Task: estimate the PBEsol result for ordered Mg$_{0.125}$Zn$_{0.875}$O (#8) (uniaxial strain ∥ [100]: +3%).
Answer: longest distance from Mg to its first shell of neighbours 1.989 Å and mean transverse strain -1.023 %

Task: estimate the PBE result for Zn$_{5}$MgO$_{6}$ (#8) (uniaxial strain ∥ [100]: -2.4%).
Answer: longest distance from Mg to its first shell of neighbours 1.993 Å and mean transverse strain 0.824 %

Task: estimate the PBEsol result for ordered Mg$_{0.5}$Zn$_{0.5}$O (#5) (uniaxial strain ∥ [010]: +0.75%).
Answer: longest distance from Mg to its first shell of neighbours 1.977 Å and mean transverse strain -0.318 %

Q: What does PBE+D3(BJ) give for MgZnCl4 (C2/m) (+1.2% biaxial strain in the (100) plane)?
A: The longest distance from Mg to its first shell of neighbours is 2.510 Å and the strain normal to the (100) plane is -0.768 %.

Q: What does PBEsol give for Zn$_{2}$Cd$_{2}$MgTe$_{5}$ (#44)?
A: The longest distance from Mg to its first shell of neighbours is 2.778 Å.

Task: estimate the r2SCAN result for MgCd3ZnTe5 (Cm) (-2% biaxial strain in the (001) plane).
Answer: longest distance from Mg to its first shell of neighbours 2.798 Å and strain normal to the (001) plane 2.221 %

Q: What does PBEsol give for Cu$_{5}$Mg$_{3}$ (#21) (uniaxial strain ∥ [001]: -1%)?
A: The longest distance from Mg to its first shell of neighbours is 2.819 Å and the mean transverse strain is 0.341 %.

Task: estimate the PBEsol result for CaMgMn2Bi4 (Pmm2).
Answer: longest distance from Mg to its first shell of neighbours 3.406 Å

Task: estimate the PBEsol result for CdMg$_{3}$N$_{2}$I$_{2}$ (#35) (uniaxial strain ∥ [010]: +0.8%).
Answer: longest distance from Mg to its first shell of neighbours 2.052 Å and mean transverse strain -0.203 %

Task: estimate the LDA result for CoMgO$_{2}$ (#47) (under biaxial strain of -2% in the (100) plane).
Answer: longest distance from Mg to its first shell of neighbours 2.054 Å and strain normal to the (100) plane 1.667 %

Q: What does PBEsol give for AgMgN (#62) (uniaxial strain ∥ [100]: -0.8%)?
A: The longest distance from Mg to its first shell of neighbours is 2.238 Å and the mean transverse strain is 0.330 %.

Q: What does r2SCAN give for SnMg$_{2}$SiN$_{4}$ (#5) (under 16 GPa pressure)?
A: The longest distance from Mg to its first shell of neighbours is 2.039 Å and the change in volume is -8.111 %.

Q: What does PBEsol give for Zn$_{2}$Mg$_{6}$Te$_{7}$Se (#44) (under biaxial strain of -0.75% in the (001) plane)?
A: The longest distance from Mg to its first shell of neighbours is 3.094 Å and the strain normal to the (001) plane is 0.538 %.

Task: estimate the PBE result for MgCd2Zn3O6 (C222).
Answer: longest distance from Mg to its first shell of neighbours 1.995 Å

Q: What does PBE give for ordered Mg$_{0.25}$Zn$_{0.75}$O (#8) (uniaxial strain ∥ [001]: +1%)?
A: The longest distance from Mg to its first shell of neighbours is 1.998 Å and the mean transverse strain is -0.348 %.

Q: What does PBEsol give for Hf$_{2}$MgO$_{5}$ (#63)?
A: The longest distance from Mg to its first shell of neighbours is 2.263 Å.

Q: What does PBEsol give for orthorhombic perovskite magnesium metagermanate (under biaxial strain of +1% in the (001) plane)?
A: The longest distance from Mg to its first shell of neighbours is 2.117 Å and the strain normal to the (001) plane is -0.655 %.

Q: What does PBE give for MgZrTa2O8 (Cm) (+2% biaxial strain in the (001) plane)?
A: The longest distance from Mg to its first shell of neighbours is 2.224 Å and the strain normal to the (001) plane is -1.068 %.

Task: estimate the r2SCAN result for MgZn2Te3 (Imm2) (+3% biaxial strain in the (001) plane).
Answer: longest distance from Mg to its first shell of neighbours 2.822 Å and strain normal to the (001) plane -3.573 %

Task: estimate the r2SCAN result for ordered Mg$_{0.4}$Zn$_{0.6}$O (#44) (under biaxial strain of +1% in the (001) plane).
Answer: longest distance from Mg to its first shell of neighbours 1.974 Å and strain normal to the (001) plane -1.550 %

Task: estimate the r2SCAN result for olivine magnesium orthosilicate.
Answer: longest distance from Mg to its first shell of neighbours 2.202 Å

Q: What does PBEsol give for Mg2CdZnO4 (Pm) (-2% biaxial strain in the (001) plane)?
A: The longest distance from Mg to its first shell of neighbours is 2.015 Å and the strain normal to the (001) plane is 2.239 %.

Task: estimate the PBE result for MgNaBO$_{3}$ (#15) (uniaxial strain ∥ [100]: +1%).
Answer: longest distance from Mg to its first shell of neighbours 2.137 Å and mean transverse strain -0.136 %

Q: What does PBEsol give for SrMgHfZrO₆ (Pmm2, #25) (under 8 GPa pressure)?
A: The longest distance from Mg to its first shell of neighbours is 2.075 Å and the change in volume is -5.178 %.